Simulation summary

[RPBE] individual Rh adatom at the Ag(111) B-step with triangular microfacets (remark: the adatom is metastable, as it's lower once it enters or rearranges the surface): adsorption energy difference between the foot of the step and the terrace (step minus terrace, negative if the step is favored) = -0.745 eV
[r2SCAN meta-GGA] amorphous In-Ga-Zn oxide (In:Ga:Zn = 1:1:4), Ga atom (bonded to 4 O; 1.84 Å from the defect) at an O vacancy (charge +2; the missing O was bonded to 1 Ga and 3 Zn; nearest metals Ga at 1.8 Å, Zn at 2.0 Å, Zn at 2.3 Å, Zn at 2.5 Å and Ga at 2.9 Å) (remark: such values missed their lab check; a learned potential made the glass): ⁷¹Ga NMR quadrupolar coupling parameter C_Q = -23.2 MHz, quadrupole asymmetry parameter η = 0.80
[r²SCAN ΔSCF on r²SCAN+rVV10 geometries] pristine Ta(110), C atom (in CH3; bonded to 3 H, and to 3 Ta of the surface; one of 2 alike) of reacted GaMe3 (split into CH3Ga (on Ta) and 2 × CH3 (on Ta)), surface coverage 0.81 nm⁻² (remark: its lab check passed, but had no case like this; other products may be lower): binding energy of the C 1s photoemission line (zero at the Fermi level, calibrated using one measured line) = 284.27 eV
[r²SCAN on r²SCAN+rVV10 geometries] non-crystalline HfO2 carrying 6.7 OH per nm² of surface, Nb atom (bonded to 5 Cl, and to O of the surface) of intact adsorbed NbCl5, surface coverage 0.84 nm⁻² (remark: one small patch, and a learned potential made the glass; a bond of the surface opens; less sure, as electrons probably drifted into a level that the hole pulls down): final-state partial charge on Nb from Bader analysis, including the charge of the core hole = 2.25 e, core-hole-induced increase in the adsorbate's Bader electron count (overestimates CT) = 0.34
[r²SCAN with half a core hole] low-density amorphous InGaZnO4 (4.75 g/cm³), O atom (neighbours Zn at 1.86 Å (which has 3 O), Ga at 1.93 Å (4 O), Ga at 1.98 Å (5 O); 3.73 Å from the defect) at an O vacancy (charge +2; the missing O was bonded to 2 In and 1 Zn; nearest metals In at 2.5 Å, Zn at 2.6 Å, In at 2.7 Å, Ga at 3.3 Å and Ga at 3.6 Å) (remark: such values missed their lab check; a learned potential made the glass; the structure isn't a minimum in HSE06; includes a lasting rearrangement of the glass): chemical shift of the O K absorption edge onset vs. the same atom with the defect absent = 0.49 eV, centre-of-gravity shift of the O K-edge absorption spectrum with respect to the same atom in the defect-free cell = -0.06 eV
[HSE06 ΔSCF on r²SCAN+rVV10 geometries] low-cristobalite SiO2 (101) facet terminated by single silanols at 4.9/nm², N atom (in a molecule with no bond to the surface; bonded to 2 H and N; accepting an H bond from O) of intact adsorbed tBuNHNH2, surface coverage 0.61 nm⁻² (remark: not checked against measurements): core-level N 1s binding-energy shift (relative to N bonded to 2 H and N in gaseous tBuNHNH2) = 0.74 eV
[RPBE on rescaled r²SCAN geometries] Pd in Fm-3m, P bound to a monovacancy, phosphorus with 8 Pd in its first coordination shell (remark: not checked against measurements; run without spin, though r2SCAN would give the crystal moments): binding energy of interstitial phosphorus to the vacancy excluding ZPE (positive for attraction) = 0.70 eV, P–vacancy binding energy (relative to interstitial P, positive for attraction, with r2SCAN ZPE correction) = 0.75 eV
[HSE06 hybrid DFT] single Si vacancy in the near-interface region of Al2O3 on (001)-oriented Si, 3.0 Å into the Si from interface 2, the lower (001) face of Si against Al2O3, at a site bonded to 4 Si, Fermi level at the VBM of Si, against Si (remark: one site in one model; includes a wider rearrangement of the stack; not checked against measurements): formation energy (q = -2) = 5.79 eV